Computed values

At the r2SCAN+U level, TlMn(SO4)2 in P-1 shows an electron effective mass m_n* (density of states) of 12 m₀, a conduction-band effective DOS at 300 K of 1.1e+21 cm⁻³, an energy of the next same-spin conduction band above the lowest conduction band of 2.21 eV, an effective mass (holes) of 6.2 m₀, a hole density-of-states effective mass of 6.7 m₀ and an effective density of states in the valence band at 300 K of 4.4e+20 cm⁻³.
At the r²SCAN level, EuBeH4 in Pnma shows an electron effective mass m_n* (density of states) of 1.3 m₀, a conduction-band effective DOS at 300 K of 3.9e+19 cm⁻³, an energy of the next same-spin conduction band above the lowest conduction band of 0.00 eV, an opposite-spin CB edge relative to the overall CB minimum of 0.28 eV, an effective mass (holes) of 17 m₀ and a hole density-of-states effective mass of 17 m₀.
At the r²SCAN level, Li3CrO4Cl in P4/nmm, tetragonal shows an electron effective mass m_n* (density of states) of 6.8 m₀, a conduction-band effective DOS at 300 K of 4.4e+20 cm⁻³, a ΔE to next CB of 0.07 eV, an effective mass (holes) of 4.7 m₀, a hole density-of-states effective mass of 8.1 m₀ and an effective density of states in the valence band at 300 K of 5.8e+20 cm⁻³.
At the r2SCAN+rVV10 level, CaSnSe2 in P4/nmm, tetragonal shows an electron effective mass m_n* (density of states) of 0.78 m₀, a conduction-band effective DOS at 300 K of 1.7e+19 cm⁻³, a ΔE to next CB of 0.06 eV, an effective mass (holes) of 0.10 m₀, a hole density-of-states effective mass of 0.83 m₀ and an effective density of states in the valence band at 300 K of 1.9e+19 cm⁻³.
At the r2SCAN+rVV10 level, RbCdAuS2 in P2/c, monoclinic shows an electron effective mass m_n* (density of states) of 0.65 m₀, a conduction-band effective DOS at 300 K of 1.3e+19 cm⁻³, a ΔE to next CB of 0.13 eV, an effective mass (holes) of 0.96 m₀, a hole density-of-states effective mass of 1.0 m₀ and an effective density of states in the valence band at 300 K of 2.6e+19 cm⁻³.
At the r2SCAN+rVV10 level, ordered Ba0.75Ca0.25Te in Cmmm, orthorhombic shows an electron effective mass m_n* (density of states) of 0.63 m₀, a conduction-band effective DOS at 300 K of 1.3e+19 cm⁻³, a ΔE to next CB of 0.04 eV, an effective mass (holes) of 0.64 m₀, a hole density-of-states effective mass of 1.4 m₀ and an effective density of states in the valence band at 300 K of 3.9e+19 cm⁻³.
At the r²SCAN level, NaLiBaGeS4 in I-4, tetragonal shows an electron effective mass m_n* (density of states) of 0.54 m₀, a conduction-band effective DOS at 300 K of 9.9e+18 cm⁻³, a ΔE to next CB of 1.97 eV, an effective mass (holes) of 1.6 m₀, a hole density-of-states effective mass of 1.6 m₀ and an effective density of states in the valence band at 300 K of 4.9e+19 cm⁻³.
At the r²SCAN level, K2TaPN4 in I-4, tetragonal shows an electron effective mass m_n* (density of states) of 3.0 m₀, a conduction-band effective DOS at 300 K of 1.3e+20 cm⁻³, a ΔE to next CB of 0.50 eV, an effective mass (holes) of 1.1 m₀, a hole density-of-states effective mass of 2.1 m₀ and an effective density of states in the valence band at 300 K of 7.5e+19 cm⁻³.
According to r2SCAN+U, K2TlUBr6 in C2/m, monoclinic has an electron effective mass m_n* (density of states) of 1.0 m₀, a conduction-band effective DOS at 300 K of 2.7e+19 cm⁻³, an energy of the next same-spin conduction band above the lowest conduction band of 0.04 eV, an opposite-spin CB edge relative to the overall CB minimum of 0.31 eV, an effective mass (holes) of 25 m₀ and a hole density-of-states effective mass of 7.6 m₀.
According to r2SCAN+U+rVV10, TlVCl4 in I4_1/amd, tetragonal has an electron effective mass m_n* (density of states) of 11 m₀, a conduction-band effective DOS at 300 K of 9.5e+20 cm⁻³, an energy of the next same-spin conduction band above the lowest conduction band of 0.00 eV, an effective mass (holes) of 2.2 m₀, a hole density-of-states effective mass of 2.5 m₀ and an effective density of states in the valence band at 300 K of 1e+20 cm⁻³.
According to r2SCAN+rVV10, NaTlAc2Te4 in P2/m has an electron effective mass m_n* (density of states) of 1.3 m₀, a conduction-band effective DOS at 300 K of 3.5e+19 cm⁻³, a ΔE to next CB of 0.00 eV, an effective mass (holes) of 0.37 m₀, a hole density-of-states effective mass of 0.36 m₀ and an effective density of states in the valence band at 300 K of 5.5e+18 cm⁻³.
At the r2SCAN+rVV10 level, hexagonal Na3Sb in P6_3/mmc, hexagonal shows an electron effective mass m_n* (density of states) of 0.12 m₀, a conduction-band effective DOS at 300 K of 1.1e+18 cm⁻³, a ΔE to next CB of 1.49 eV, an effective mass (holes) of 1.4 m₀, a hole density-of-states effective mass of 2.9 m₀ and an effective density of states in the valence band at 300 K of 1.3e+20 cm⁻³.